Computed values

compound, space group, method, tuned short-range Fock exchange fraction α [%], spread Ω of the Wannier function used in the optimal tuning [Å²]
AgCd2InS4, "Cm, #8", an optimally tuned hybrid (PBE-based), 27.8, 2.19
fergusonite LuNbO4, -, an optimally tuned hybrid (PBE-based), 24.3, 1.09
K2ZnGeTe4, "I-42m, #121", an optimally tuned hybrid (PBE-based), 33.6, 2.90
YSb3S6, "P2_1/m, #11", an optimally tuned hybrid (PBE-based), 21.2, 2.64
Cu2ZnSiSe2S2, C2, an optimally tuned hybrid (PBE-based), 27.6, 0.66
CdSiN2, "Pna2_1, #33", an optimally tuned hybrid (PBE-based), 22.9, 1.49
BaHf(BO3)2, "R-3c, #167", an optimally tuned hybrid (PBE-based), 32.8, 1.07
Rb2Be2Si2O7, "Pnn2, #34", an optimally tuned hybrid (PBE-based), 37.0, 1.62